DFT results

IrNi2Ge4 (R-3m) by GAM -> enthalpy of formation -0.11 eV/atom
Hf3WSi2C6 (P3m1) by DFT (LDA) (remark: doubtful: it includes the strain energy of another functional's geometry) -> enthalpy of formation 0.09 eV/atom
Ag1 Al3 Ba1 (#107) by DFT-r2SCAN -> enthalpy of formation -0.27 eV/atom
Ce2 H4 Se1 (#166) by MACE-MPA-0 (machine-learned potential) -> enthalpy of formation -0.94 eV/atom
NaAg2AlCl6 (R3) by DFT (LDA) (remark: doubtful: it includes the strain energy of another functional's geometry) -> enthalpy of formation -1.34 eV/atom
H6 Ir1 Li2 Na1 (#164) by RPA@r²SCAN -> enthalpy of formation -0.41 eV/atom
Ce1 Pt2 Zn3 (#191) by DFT (LDA) (remark: doubtful: it includes the strain energy of another functional's geometry) -> enthalpy of formation -0.63 eV/atom
In2S2Te (Immm) by DFT (LDA) (remark: doubtful: it includes the strain energy of another functional's geometry) -> enthalpy of formation -0.41 eV/atom
Ag1 Cd2 Ga1 O4 (#40) by MACE-MPA-0 (machine-learned potential) -> enthalpy of formation -1.19 eV/atom
Ag1 As1 S1 Se1 (#160) by DFT-HSE06 -> enthalpy of formation -0.05 eV/atom
Sc6SeTe8 (P3m1) by r²SCAN+rVV10 -> enthalpy of formation -1.44 eV/atom
Ni1 O4 Y2 (#139) by GAM -> enthalpy of formation -2.11 eV/atom
C₂H₆Cl₅SeTa (#36) by r²SCAN+D3(BJ) -> enthalpy of formation -0.78 eV/atom
Mg1 Pt5 Sn1 (#123) by DFT-PBEsol -> enthalpy of formation -0.46 eV/atom
ordered GaP₀.₄As₀.₄Sb₀.₂ (#160) by rSCAN (remark: doubtful: it includes the strain energy of another functional's geometry) -> enthalpy of formation -0.39 eV/atom
Pb2Te2Se (Cmcm) by DFT-PBEsol -> enthalpy of formation -0.25 eV/atom
Nb6AlGa (Pm-3) by optB86b-vdW (remark: doubtful: it includes the strain energy of another functional's geometry) -> enthalpy of formation -0.19 eV/atom
Hf1 Nb1 Se2 Te2 (#8) by HSE06+D3(BJ) -> enthalpy of formation -0.94 eV/atom
Ge1 Se1 Zn1 (#156) by PET-MAD-S 1.6 (machine-learned potential) -> enthalpy of formation -0.01 eV/atom
La1 Na2 O6 Ru1 (#225) by DFT-PBEsol -> enthalpy of formation -1.69 eV/atom
Mo1 Re1 S2 Te2 (#8) by HSE06+D3(BJ) (remark: doubtful: it includes the strain energy of another functional's geometry) -> enthalpy of formation -0.45 eV/atom
Hg1 Pb4 Se1 Te4 (#139) by WC -> enthalpy of formation -0.34 eV/atom
As1 Sc3 Se5 Y3 (#8) by DFT (LDA) (remark: doubtful: it includes the strain energy of another functional's geometry) -> enthalpy of formation -1.82 eV/atom
C3 Ge4 Si6 Sn1 (#8) by PET-OMat-S (machine-learned potential) -> enthalpy of formation 0.19 eV/atom